DFT results

PBE+D3(BJ) predicts that trigonal ordered W$_{0.5}$Mo$_{0.5}$S$_{0.5}$Se$_{1.5}$ (space group No. 156) (-1.6% [11-20] uniaxial strain) has a strain energy of 3.235 meV/atom and a σ (uniaxial, tension positive) of -3.340 GPa. When C (Fd-3m) is measured, the band gap is 5.6 eV (diamond). HSEsol gives cubic C (space group No. 227) a calculated VBM–CBM gap of 5.25 eV. In the lab, ZnSe (F-43m) shows a shear modulus of 29.1 GPa, a Young's modulus of 69 GPa, a C11 of 86.4 GPa (cubic), a C12 of 48.8 GPa (298 K), a C44 of 39.2 GPa (zinc blende) and a Poisson's ratio of 0.28 (zinc blende). PET-OMat-S+D3(BJ) (machine-learned potential) predicts that ZnSe has a Voigt–Reuss–Hill shear modulus of 27.39 GPa, a VRH Young's modulus of 71.76 GPa, a stiffness matrix element C11 of 84.95 GPa, a stiffness matrix element C12 of 51.99 GPa, a stiffness matrix element C44 of 38.49 GPa and a ν$_{VRH}$ of 0.310. PET-OMat-S (machine-learned potential) predicts that orthorhombic In$_3$AsSb$_2$ (space group No. 44) has a softest optical mode frequency at q = 0 (negative if unstable) of 36.55 1/cm. PBE gives tetragonal TiMoRu$_2$ (space group No. 123) a density ρ of 9.757 g/cc, an average distance from each atom to its closest neighbor of 2.646 Å, a lattice constant a of 2.990 Å, a lattice parameter c of 6.588 Å and a ⟨d⟩ from the Mo site to its 14 NNs of 2.897 Å. HSE06 gives a free-standing 2D crystal of SnMoS$_4$ (remark: doubtful: this k-mesh is coarse for a metal) a work function φ of 6.09 eV. PBE predicts that monoclinic TiTa$_2$NbC$_4$ (space group No. 10) (-1.6% [010] uniaxial strain) has a distance from carbon to the furthest atom in its first coordination sphere of 2.242 Å and a strain averaged over the two transverse directions of 0.359 %. PBEsol predicts that rock salt InAs (space group No. 225) has a D(E) averaged from about 0.2 eV below to about 0.2 eV above E$_F$ of 0.576 states/eV per atom and a mean Fermi speed of 8.330 10⁵ m/s. PBE predicts that Mn2SeTe (space group R3m) (spins ferromagnetic) (remark: doubtful) has a D(E) averaged from about 0.4 eV below to about 0.4 eV above E$_F$ of 0.521 states/eV per atom and a spin polarization near the Fermi level of -31.93 %. PET-OMat-S (machine-learned potential) gives wurtzite Si$_{0.5}$Ge$_{0.5}$ (-2.4% biaxial strain parallel to (0001)) a softest optical mode frequency at q = 0 (negative if unstable) of 70.81 1/cm. PBEsol gives a sheet of Hf2TiSnS8 (+1% uniaxial strain in its plane, at right angles to a shortest lattice vector) (remark: doubtful: the differences between the cells may be largely numerical noise or rounding) a CBM effective mass of 0.34 m₀. HSE06@PBE predicts that trigonal Tl$_2$MoO$_6$ (space group No. 162) has a calculated minimum direct band gap of 2.735 eV. PBE0 predicts that orthorhombic ordered Ga$_{0.5}$Al$_{0.5}$P$_{0.5}$Sb$_{0.5}$ (space group No. 25) (remark: doubtful: the step to a band edge, which was taken from another method's bands, may not hold here) has a calculated minimum direct band gap of 1.612 eV. MACE-MPA-0 (machine-learned potential) predicts that cubic NbWCo$_4$ (space group No. 216) (-2.25% [110] uniaxial strain) has a cell volume per atom of 12.3 Å3/atom. PBEsol gives a free-standing 2D crystal of GaBCO a softest optical mode frequency at q = 0 (negative if unstable) of 118.9 1/cm. PBE predicts that GaAl2BP4 (space group Pm) (+2% biaxial strain in the (001) plane, other dimensions held) has a calculated VBM–CBM gap of 0.92 eV. PBEsol predicts that SrAl2HfO6 (space group R32) (at 16 GPa) has a calculated minimum direct band gap of 4.062 eV. PBE gives monoclinic ordered Ge$_{0.5}$Si$_{0.5}$O$_2$ (space group No. 4) a cell volume per atom of 16.1 Å3/atom. PBE predicts that tetragonal Mn$_2$FeVO$_6$ (space group No. 123) has a net magnetization of 1.25 Bohr magnetons per atom. LDA gives In3GaSe3S (space group P3m1) (at 1 GPa) a calculated minimum direct band gap of 0.315 eV. MACE-MPA-0 (machine-learned potential) gives tetragonal ordered PbZr$_{0.5}$Hf$_{0.5}$O$_3$ (space group No. 99) (remark: without LO-TO splitting) a highest Γ-point phonon frequency of 726 1/cm. rSCAN predicts that cubic AuSn$_3$ (space group No. 221) has a calculated VBM–CBM gap of 0.00 eV. PET-OMat-S (machine-learned potential) gives monoclinic FeCo$_2$NiB$_4$ (space group No. 6) a bulk modulus K of 282 GPa. PBEsol predicts that InP (+1.2% shear deformation between [110] and [001]) has a strain energy of 0.499 meV/atom and a σ$_{shear}$ of 0.518 GPa.